- SnNbO4 (space group Cm): r²SCAN E_f -2.31 eV atom⁻¹
- Zr3Ti2Ga3 (space group P63/mcm): r²SCAN E_f -0.59 eV atom⁻¹
- Mg2VO3 (space group P-3m1): r2SCANh E_f -2.84 eV atom⁻¹
- Pr3Pd4Ge4 (space group Immm): r²SCAN E_f -0.94 eV atom⁻¹
- RuB4 (space group Pmmn): r²SCAN E_f -0.09 eV atom⁻¹
- BiSnTe3 (space group R3m): r2SCAN+rVV10 E_f -0.23 eV atom⁻¹
- stannite Cu2ZnGeSe4 (space group I-42m): HSE E_f -0.49 eV atom⁻¹
- Ti4WC4N (space group R-3m): r²SCAN E_f -1.00 eV atom⁻¹